Computed values

transition-state theory on HSE06-D3(BJ)//r2SCAN+rVV10 gives the reaction N-H* + Mn(iPr-amd)2 → N-Mn(iPr-amd)* + HiPr-amd (Mn(iPr-amd)2 = bis(N,N'-diisopropylacetamidinato)manganese) on non-crystalline Si3N4 with 4.3 surface NH2 and 4.3 surface NH per square nanometer (2.33 nm² periodic slab, gas held at 10 Pa) (remark: not checked against measurements; its edge-sharing tetrahedra may be unusually reactive; one patch of a glass that a learned potential made; the slab has a lower form) an E_a for desorption of the gaseous product (Arrhenius, 250 °C) of 1.26 eV and a 250 °C desorption rate constant of the gaseous product, as log10(k/s⁻¹) of 7.7.
transition-state theory on optB88-vdW//r2SCAN+rVV10 predicts that the reaction Mo(PhEt)2 → Mo(PhEt)* + PhEt (Mo(PhEt)2 = bis(ethylbenzene)molybdenum) on fluorine-functionalized amorphous Al2O3 at a coverage of 7.2 F/nm² (2.22 nm² periodic slab, gas held at 10 Pa) (remark: not checked against measurements; a structure isn't fully relaxed; one patch of a glass that a learned potential made; the slab has a lower form) has an E_a for desorption of the gaseous product (Arrhenius, 250 °C) of 0.64 eV and a 250 °C desorption rate constant of the gaseous product, as log10(k/s⁻¹) of 11.1.
transition-state theory on ωB97M-V//r2SCAN+rVV10 gives the reaction O-H* + ZnEt2 → O-ZnEt* + C2H6 (ZnEt2 = diethylzinc) on amorphous HfO2 with 6.7 OH per 100 Å² of surface (1.19 nm² periodic slab, gas held at 10 Pa) (remark: not checked against measurements; one patch of a glass that a learned potential made) an E_a for desorption of the gaseous product (Arrhenius, 250 °C) of 0.22 eV and a 250 °C desorption rate constant of the gaseous product, as log10(k/s⁻¹) of 12.5.
transition-state theory on HSE06-D3(BJ)//r2SCAN+rVV10 predicts that the reaction Ru(chd)(C6H5)* + H2 → Ru(C6H5)(H2)* + chd (with the co-reactant's H-H bond parted) on Cu2O(100) with 5.6 bridging OH per nm² (a model of copper's native oxide), carrying the product of Ru(C6H6)(chd) → C12H13Ru* + H* (by C-H scission, and then H2O leaves to the gas, taking the surface's OH with it) (1.43 nm² periodic slab, gas held at 10 Pa) (remark: not checked against measurements; the precursor's own reaction is doubtful; with estimated vibrations) has an E_a for desorption of the gaseous product (Arrhenius, 250 °C) of 0.75 eV and a 250 °C desorption rate constant of the gaseous product, as log10(k/s⁻¹) of 8.9.
transition-state theory on optB88-vdW//r2SCAN+rVV10 predicts that the reaction [C2H6N]* + WF6 → F* + [C2H6N]WF5 at a full inhibitor layer of bis(dimethylamino)dimethylsilane (bound by SiMe2(NMe2)2 → SiC4H12N* + C2H6N*; 1.3 per nm²) on bare W(110) slab (1.48 nm² periodic slab, gas held at 10 Pa) (remark: not checked against measurements; other bonds change too; with estimated vibrations) has an E_a for desorption of the gaseous product (Arrhenius, 400 °C) of 1.02 eV and a 400 °C desorption rate constant of the gaseous product, as log10(k/s⁻¹) of 12.0.
transition-state theory on rev-vdW-DF2//r2SCAN+rVV10 gives the reaction O-H* + Mo(MeCp)(CO)2(NO) → O-Mo(CO)2(NO)* + MeCpH (Mo(MeCp)(CO)2(NO) = dicarbonyl(methylcyclopentadienyl)(nitrosyl)molybdenum) at a full inhibitor layer of bis(dimethylamino)dimethylsilane (bound by SiMe2(NMe2)2 + H* → SiC4H12N* + C2H7N; 2.1 per nm²), less one molecule per cell, on amorphous SiO2 with 4.1 OH per nm² (1.45 nm² cell, gas at 10 Pa) (remark: not checked against measurements; one patch of a glass that a learned potential made; the reference layer relaxed to a lower form; the slab has a lower form; with estimated vibrations) an E_a for desorption of the gaseous product (Arrhenius, 250 °C) of 1.00 eV and a 250 °C desorption rate constant of the gaseous product, as log10(k/s⁻¹) of 8.0.
transition-state theory on optB88-vdW//r2SCAN+rVV10 gives the reaction Mo(CO)2(NO)* + H2 → Mo(CO)(NO)(H2)* + CO on amorphous WO3 with 4.1 OH per nm² (a model of tungsten's native oxide), carrying the product of O-H* + Mo(MeCp)(CO)2(NO) → O-Mo(CO)2(NO)* + MeCpH (1.46 nm² periodic slab, gas held at 10 Pa) (remark: not checked against measurements; one patch of a glass that a learned potential made; the precursor's own reaction is doubtful) an E_a for desorption of the gaseous product (Arrhenius, 250 °C) of 0.13 eV and a 250 °C desorption rate constant of the gaseous product, as log10(k/s⁻¹) of 12.6.
transition-state theory on r2SCAN+rVV10 gives the reaction [C2H4S2]H* + Ru(EtCp)2 → [C2H4S2]Ru(EtCp)* + EtCpH (Ru(EtCp)2 = bis(ethylcyclopentadienyl)ruthenium) at a full inhibitor layer of 1,2-ethanedithiol (bound by ethanedithiol → C2H5S2* + ½ H2; 6.1 per nm²), less one molecule per cell, on bare Cu(111) slab (1.48 nm² periodic slab, gas held at 10 Pa) (remark: not checked against measurements; the reference layer relaxed to a lower form; with estimated vibrations) an E_a for desorption of the gaseous product (Arrhenius, 250 °C) of 2.21 eV, a log10 of the pre-exponential factor for product desorption in s⁻¹ at 250 °C of 17.7 and a 250 °C desorption rate constant of the gaseous product, as log10(k/s⁻¹) of -3.6.
transition-state theory on rev-vdW-DF2//r2SCAN+rVV10 predicts that the reaction C2H5O* → C2H4O + H* at a full inhibitor layer of ethanol (bound by EtOH + OH* → C2H5O* + H2O; 5.7 per nm²) on wurtzite-structure (B4) CoO(0001) with 5.7 bridging OH per nm², standing in for the native oxide of cobalt (1.40 nm² surface unit cell) (remark: r2SCAN+rVV10 missed its lab check on layers' densities and losses; this method nearly closes the oxide's gap; with estimated vibrations) has an E_a for desorption of the gaseous product (Arrhenius, 250 °C) of 0.55 eV and a 250 °C desorption rate constant of the gaseous product, as log10(k/s⁻¹) of 11.7.
transition-state theory on optB88-vdW//r2SCAN+rVV10 predicts that the reaction Ru(cymene)(chd·H)* + H2 → RuH(cymene)* + chd·H2 on hydroxylated monoclinic ZrO2(-111), with 4.5 bridging OH per nm², carrying the product of O-H* + Ru(cymene)(chd) → O-Ru(cymene)(chd·H)* (1.33 nm² periodic slab, gas held at 10 Pa) (remark: not checked against measurements) has an E_a for desorption of the gaseous product (Arrhenius, 250 °C) of 1.04 eV and a 250 °C desorption rate constant of the gaseous product, as log10(k/s⁻¹) of 8.2.
transition-state theory on HSE06-D3(BJ)//r2SCAN+rVV10 predicts that the reaction [C4H9O3P]H* + Hf(NMe2)4 → [C4H9O3P]Hf(NMe2)3* + HNMe2 (Hf(NMe2)4 = tetrakis(dimethylamido)hafnium) at a full inhibitor layer of butylphosphonic acid (bound by BuPO3H2 + OH* → PC4H10O3* + H2O; 3.4 per nm²) on amorphous MoO3 with 4.1 OH/nm² (model of the native oxide on Mo) (1.46 nm² periodic slab, gas held at 10 Pa) (remark: not checked against measurements; a chelated product may be lower; an upper limit; its electronic state is in doubt; may be too low, as electrons probably enter the slab's coarsely sampled conduction band; one patch of a glass that a learned potential made; with estimated vibrations) has an E_a for desorption of the gaseous product (Arrhenius, 250 °C) of 0.53 eV and a 250 °C desorption rate constant of the gaseous product, as log10(k/s⁻¹) of 9.8.
transition-state theory on rev-vdW-DF2//r2SCAN+rVV10 predicts that the reaction C4H10N* + H2 → BuNH2 + H* at a full inhibitor layer of butylamine (bound by BuNH2 → C4H10N* + ½ H2; 2.5 per nm²) on bare Ru(0001) slab (1.57 nm² periodic slab, gas held at 10 Pa) (remark: r2SCAN+rVV10 missed its lab check on layers' densities and losses) has an E_a for desorption of the gaseous product (Arrhenius, 250 °C) of 1.24 eV and a 250 °C desorption rate constant of the gaseous product, as log10(k/s⁻¹) of 6.3.